Task: estimate the HSE06 on r2SCAN geometries result for a Ga atom (bonded to 4 O; 2.25 Å from the defect) at interstitial H (charge -1; as a hydroxyl; nearest metals Ga at 2.2 Å, In at 2.5 Å, Zn at 2.6 Å, Ga at 2.7 Å and Ga at 2.8 Å) in amorphous InGaZnO4 (cooled at 3 K/ps) (remark: such values missed their lab check; a learned potential made the glass; it may ionize in a larger cell; metals trap two of the electrons, and in HSE06 such forms are almost never as stable as charge +1; includes a lasting rearrangement of the glass).
Answer: quadrupole coupling C_Q of ⁷¹Ga 9.6 MHz

Task: estimate the ωB97M-V/SMD//B3LYP-D4 with no outer waters result for the displacement of H2O from [Co(H2O)6]³⁺ by C2H3N3 to form [Co(C2H3N3)(H2O)5]³⁺ in aqueous solution (ligand, in any protonation state: 1,2,4-triazole) (remark: this method missed its lab check; the method's mean absolute error on like measurements is 8.1 log units).
Answer: log10 of the binding constant at 25 °C 7.4 and standard Gibbs energy of reaction at 25 °C -42.5 kJ/mol

Task: estimate the HSE06 on r2SCAN geometries result for a Zn atom (bonded to 4 O; 3.96 Å from the defect) at an O vacancy (charge +2; the missing O was bonded to 4 In; nearest metals In at 2.1 Å, In at 2.2 Å, In at 2.6 Å, In at 2.9 Å and In at 3.5 Å) in amorphous mixed oxide of indium, gallium and zinc in the atomic proportions 2:1:1 (remark: such values missed their lab check; a learned potential made the glass; the sign means little, as η is near 1).
Answer: quadrupole coupling C_Q of ⁶⁷Zn -16.6 MHz

Task: estimate the RPBE result for an isolated Ru adatom on Mo(110) with 25% Cu in the top layer (remark: the same calculation in r2SCAN+rVV10 missed its lab check on metal adatoms; the added element's arrangement is assumed).
Answer: adsorption energy from the free atom (negative if bound) -5.597 eV

Task: estimate the ωB97M(2) with measured sublimation enthalpies and rev-vdW-DF2's formation energy of the solid result for the reaction NiCp2(g) + 3 SiH2I2(g) → NiSi2(s) + 2 CpH(g) + SiI2(g) + 4 HI(g) (remark: the same calculation in ωB97M-V missed its lab check).
Answer: reaction enthalpy at 298 K 2.83 eV

Task: estimate the DFT-HSE06 result for a nearest-neighbor V_{O}–P_{Si} pair in alpha-quartz silicon(IV) oxide (charge 0, spin 1/2, about C1 symmetry, nucleus: O with 1 P at 1.60 Å and 1 Si at 1.63 Å, 3.13 Å from the atom with the most spin).
Answer: isotropic ¹⁷O hyperfine coupling a 8.80 MHz, axial ¹⁷O hyperfine coupling b (A∥ = a + 2b) -3.22 MHz, quadrupole coupling eQVzz/h of ¹⁷O -7.37 MHz, field-gradient asymmetry η 0.29, net spin on the atom (in its Voronoi cell) 0.014 electrons and net s spin on the atom (in its PAW sphere) -0.001 electrons

Q: What does DFT-HSE06 give for S on O's site in monoclinic ZrO2 (P21/c) (in its lowest form at each charge) (remark: not checked against measurements)?
A: The relaxation volume (charge +2, Fermi level at the valence band top) is 7.4 Å³, the relaxation volume (charge +2, Fermi level at the conduction band bottom) is 6.2 Å³, the slope of the formation energy with tensile biaxial strain in the (001) plane (charge +2, Fermi level at the valence band top) is -169 meV/% and the slope of the formation energy with tensile strain under uniaxial stress along [100] (charge +2, Fermi level at the valence band top) is -2 meV/%.

Task: estimate the DFT-r2SCAN result for an O vacancy holding one H in amorphous Ga-Zn oxide (Ga:Zn = 5:1) (charge 0, with H bonded to Zn at 1.73 Å, Ga at 1.81 Å, and 2.55 Å from the nearest O) (remark: a learned potential made the glass).
Answer: Bader charge of H -0.40 e

Q: What does DFT (LDA) give for polar orthorhombic (Pca21) Hf0.5Zr0.5O2 with Ga on 6.25% of the cation sites and compensating vacancies on 1.56% of the O sites (stress-free, one quasi-random Hf15Zr15Ga2O63 cell, uniform polarization reversal through the tetragonal structure) (remark: not checked against measurements; the tetragonal structure is distorted)?
A: The switching barrier is 44.3 meV per formula unit, the energy of the reversed state relative to the start, with the dopants left in place is 36.3 meV per formula unit and the spontaneous polarization (half the charge switched along c) is 47.9 μC/cm².

Q: What does r2SCAN+rVV10 give for Pca2₁ ZrO2 with 3.12% Ca on cation sites, compensated by vacancies on 1.56% of O sites ((111) film, εxx = εyy = +3%, single SQS cell (Zr31CaO63))?
A: The effective coordination number of Ca is 5.9, the mean bond length of Ca is 2.325 Å, the effective coordination number of Zr is 6.4, the mean bond length of Zr is 2.149 Å, the effective coordination number of O is 3.3 and the mean bond length of O is 2.153 Å.

Q: What does r2SCAN+rVV10//rev-vdW-DF2 give for SiH3SiH2SiH2 adsorbed on Sc/Si-terminated ScSi(010) (axes c < a < b) (remark: the same calculation in rev-vdW-DF2 missed its lab check; the program warned about an electronic state)?
A: The formation energy (against SiH4(g) and H2(g)) is -2.03 eV.

Task: estimate the optB88-vdW//r2SCAN+rVV10 result for HfCl4 adsorbed on a full inhibitor layer of (dimethylamino)trimethylsilane (bound by SiMe3(NMe2) + H* → SiC3H9* + C2H7N; 2.5 per nm²), less one molecule per cell, on disordered RuO2 on Ru(0001) with an OH density of 3.8 nm⁻² (ruthenium native-oxide model) (surface cell area 1.57 nm²) (remark: not checked against measurements; its electronic state is in doubt; one patch of a glass that a learned potential made).
Answer: molecular adsorption energy (negative if bound) -2.38 eV

Task: estimate the optB88-vdW//r2SCAN+rVV10 result for the reaction Hf(NEtMe)4 → Hf(NEtMe)3* + NEtMe* (with further changes of bonds; Hf(NEtMe)4 = tetrakis(ethylmethylamido)hafnium) on Cu2O(100) with a bridging OH density of 5.6 nm⁻², as a model of the native oxide on Cu (surface cell area 1.43 nm²) (remark: r2SCAN+rVV10 missed its lab check on barriers; a higher saddle may lie on the way; an unconfirmed saddle).
Answer: activation barrier (from the adsorbed state) 0.51 eV and transition-state energy (relative to the separated reactants) -1.00 eV

Task: estimate the r2SCAN+rVV10 result for MoO2Cl2 adsorbed on a full inhibitor layer of CF3COOH (bound by CF3COOH + OH* → C2O2F3* + H2O; 3.6 per nm²), less one molecule per cell, on amorphous Al2O3 with 7.2 OH per nm² (1.11 nm² cell) (remark: not checked against measurements; one patch of a glass that a learned potential made; the slab has a lower form).
Answer: molecular adsorption energy (negative if bound) -1.20 eV

Q: What does RPBE//rev-vdW-DF2 give for the reaction Cu(acac)* + O* → Cu* + CH3C(O)2CHC(CH3)O* on Cu(111) (acac: acetylacetonate) (remark: this method puts whole depositions too far uphill)?
A: The reaction energy (each species adsorbed separately) is 1.58 eV.

Q: What does r2SCAN (VASP) give for Nb_Al at the ISF on the (111) plane in aluminium (Fm-3m)?
A: The relaxation volume (far from the fault) is 2.1 Å³.

Task: estimate the transition-state theory on HSE06-D3(BJ)//r2SCAN+rVV10 result for the reaction RuO4 → RuO4* (in which the surface's Si-N bond parts) at a full inhibitor layer of methanesulfonic acid (bound by MeSO3H + NH2* → CH3SO3* + NH3; 3.4 per nm²) on amorphous Si3N4 with 4.3 NH2 and 4.3 NH per nm² (1.16 nm² cell, gas at 10 Pa) (remark: not checked against measurements; a structure isn't fully relaxed; from a constrained structure, not a true saddle; its edge-sharing tetrahedra may be unusually reactive; its electronic state is in doubt; one patch of a glass that a learned potential made; other bonds change too; the slab has a lower form; with estimated vibrations).
Answer: log10 of the rate constant of the reaction from the adsorbed state in s⁻¹ (250 °C) -30.5

Task: estimate the rev-vdW-DF2 result for the decomposition of *CH3C to *CH3 and *C over IrSi(011) with Si termination (axis convention b < a < c).
Answer: C-C distance in the transition state (breaking bond) 2.05 Å, magnitude of the transition state's imaginary frequency (rigid slab) 412 cm-1, net Bader charge on the adsorbate in the transition state -1.44 e and zero-point correction to the forward barrier -0.09 eV

Q: What does PBE0-D3(BJ)//ωB97X-D3(BJ) give for the electron-induced heterolysis SiH(CF3) → SiH⁺ + CF3⁻ in the gas phase (remark: not checked against measurements)?
A: The thermochemical threshold energy at 0 K is 9.43 eV.

Task: estimate the DFT-PBEsol result for the point defect N_{i} in zinc-blende aluminium arsenide (most stable configuration on the diffusion path) (remark: not checked against measurements).
Answer: relaxation volume (charge -1, Fermi level at the valence band top) 8.3 Å³ and relaxation volume (charge -1, Fermi level at the conduction band bottom) 12.1 Å³

Q: What does transition-state theory on optB88-vdW//r2SCAN+rVV10 (no better than guessing on published processes) give for the initial uptake of bis(ethylbenzene)molybdenum after the inhibitor acetylacetone (enol) (100 Pa; a layer with a one-molecule gap in each cell wherever it stays) on TiN(100) (bare) versus OH-terminated a-SiO2 at 4.1 per nm² (precursor partial pressure 10 Pa) (remark: r2SCAN+rVV10 missed its lab check on sticking probabilities; first steps on ideal surfaces, not a film's selectivity; one patch of a glass that a learned potential made; the limits are for a further step that takes 1 s or no time; the slab has a lower form; this approach missed its lab check on selectivity; uptake on SiO2 is rough; uptake on TiN(100) is rough)?
A: The lower limit of log10 of the uptake rate on TiN(100) over that on SiO2 (150 °C) is -18.7, the lower limit of log10 of the uptake rate on TiN(100) over that on SiO2 (250 °C) is -14.2, the lower limit of log10 of the uptake rate on TiN(100) over that on SiO2 (350 °C) is -11.9, the upper limit of log10 of the uptake rate on TiN(100) over that on SiO2 (150 °C) is -15.6, the upper limit of log10 of the uptake rate on TiN(100) over that on SiO2 (250 °C) is -9.9 and the upper limit of log10 of the uptake rate on TiN(100) over that on SiO2 (350 °C) is -6.1.

Q: What does ωB97M-V/C-PCM//B3LYP-D4 give for the aqueous cleavage of the Si-H bond of Si(SiH3)3-H (a cluster model of silicon) by HO2⁻ (keeping its O-O bond) (extra explicit waters: 3, etchant: 1 M, mechanism: associative) (remark: this method missed its lab check)?
A: The Gibbs energy of the reactant complex relative to the separated reactants (25 °C) is 23.3 kJ/mol, the Gibbs energy of the first transition state relative to the separated reactants (Si-O forms, 25 °C) is 29.2 kJ/mol, the Gibbs energy of the intermediate relative to the separated reactants (adduct, 25 °C) is 17.6 kJ/mol, the Gibbs energy of the second transition state relative to the separated reactants (Si-H breaks and H transfer, 25 °C) is 76.7 kJ/mol and the Gibbs energy of the product complex relative to the separated reactants (25 °C) is -29.7 kJ/mol.

Task: estimate the DFT-PBEsol result for Ti-site-substituted BaTiO3 in the perovskite structure (6 Hf per 8 f.u.) (single SQS cell, stress σ = 0, SG P4mm, pseudocubic setting with a ≤ b ≤ c) (remark: the same calculation in PBEsol on the r2SCAN+rVV10 structure missed its lab check; its symmetry isn't settled).
Answer: optical permittivity along a 5.04, optical permittivity along b 5.04 and optical permittivity along c 4.88

Task: estimate the r2SCAN+rVV10 result for the band of the Si-H stretch of SiH2 bonded to two Si (4 modes per cell) at the reacting site before the step H* + H* → H2(g) (with both atoms from the first of two neighbouring top atoms that aren't dimerised (SiH-H and SiH-H); each site atom also has an outer H) on Si(001)-(2×1) surface covered with adsorbed hydrogen (2.4 nm² surface cell).
Answer: harmonic wavenumber (intensity-weighted mean) 2171 cm-1, anharmonic wavenumber (Morse estimate) 2093 cm-1 and harmonic wavenumber with D in place of H 1560 cm-1

Q: What does r2SCAN+rVV10 give for Pca2₁ Hf0.5Zr0.5O2 with 6.25% Mg on cation sites, compensated by vacancies on 3.12% of O sites ((001) film, εxx = εyy = +2%, single SQS cell (Hf15Zr15Mg2O62))?
A: The volume per cation site is 34.39 Å³, the mean polar displacement of the anions from their fluorite sites is 0.229 Å and the mean in-plane stress (positive if tensile) is 7.9 GPa.

Q: What does DFT (LDA) give for a 5-layer stack of BN in Ab Ba Ab Ba Ab stacking (site order: bottom to top, uppercase = anion) (remark: not checked against measurements)?
A: The spacing between the facing atomic planes of layers 1 and 2 (from the bottom) is 3.247 Å, the spacing between the facing atomic planes of layers 2 and 3 (from the bottom) is 3.246 Å, the spacing between the facing atomic planes of layers 3 and 4 (from the bottom) is 3.246 Å and the spacing between the facing atomic planes of layers 4 and 5 (from the bottom) is 3.247 Å.

Q: What does CCSD(T)//PBE0-D3(BJ) give for the gas-phase reaction TiCp2Me2 + H2O → TiCp2Me(OH) + CH4 (remark: not checked against measurements)?
A: The reaction enthalpy at 298 K is -137.3 kJ/mol.

Task: estimate the RPBE on rescaled rev-vdW-DF2 geometries result for As_Ni in NiSi(111) (Ni/Si-terminated, site depth 1.7 Å) (crystal axes b, a, c in order of increasing length) (remark: the same calculation in rev-vdW-DF2 missed its lab check on pure metals; metastable, as the impurity lies over 1 eV lower away from the site; reference state: metastable, as a structure with a displaced host atom lies over 1 eV lower).
Answer: segregation energy (from the like site 4.0 Å deep, negative if this site is favored) -0.60 eV

Task: estimate the DFT-r2SCAN result for a nearest-neighbor H_{i}–V_{C} pair in 4H-carborundum (4H phase, q = +3, C lattice site with 4 C–Si distances of 1.89 Å) (remark: such values missed their lab check; the frozen core may make Si's shifts 10 to 20% too large).
Answer: initial-state Si 2p binding-energy shift from the perfect crystal (one atom 1.9 Å from the defect's centre) 1.70 eV, initial-state Si 2p binding-energy shift from the perfect crystal (mean over 2 atoms 2.2 Å from the defect's centre) 1.93 eV, initial-state Si 2p binding-energy shift from the perfect crystal (one atom 2.4 Å from the defect's centre) 1.99 eV and initial-state Si 2p binding-energy shift from the perfect crystal (one atom 3.1 Å from the defect's centre) 1.29 eV

Q: What does transition-state theory on rev-vdW-DF2//r2SCAN+rVV10 (no better than guessing on published processes) give for the initial uptake of (cyclopentadienyl)trimethoxohafnium after the inhibitor acetylacetone (enol) (100 Pa; a layer with a one-molecule gap in each cell wherever it stays) on adsorbate-free W(110) against non-crystalline Si3N4 with 4.3 NH2 and 4.3 NH per square nanometre (precursor partial pressure 10 Pa) (remark: this method missed its lab check on sticking probabilities; first steps on ideal surfaces, not a film's selectivity; one patch of a glass that a learned potential made; the slab has a lower form; this approach missed its lab check on selectivity; uptake on W(110) is rough)?
A: The log10 of the uptake rate on W(110) over that on Si3N4 (150 °C) is 5.4, the log10 of the uptake rate on W(110) over that on Si3N4 (250 °C) is 4.3 and the log10 of the uptake rate on W(110) over that on Si3N4 (350 °C) is 3.3.

Task: estimate the RPBE//rev-vdW-DF2 result for an adlayer of atomic Al on Ir(111) (1.03 nm² cell) (remark: not checked against measurements).
Answer: mean formation energy per adsorbate (13.6 per nm², against Al(s)) -0.93 eV and mean formation energy per adsorbate (15.5 per nm², against Al(s)) -0.84 eV

Q: What does harmonic transition-state theory on RPBE//rev-vdW-DF2 give for c-[C(C(CH2)2)CCHC(CH3)CHCH]* + O* → c-[C(C(CH)(CH2))CCHC(CH3)CHCH]* + OH* on Ru(10-15)?
A: The log10 of the forward rate constant in s⁻¹ (200 °C, per site at unit coverages) is -0.1, the log10 of the forward rate constant in s⁻¹ (300 °C, per site at unit coverages) is 2.3, the log10 of the forward rate constant in s⁻¹ (400 °C, per site at unit coverages) is 3.9 and the log10 of the backward rate constant in s⁻¹ (300 °C, per site at unit coverages) is 1.4.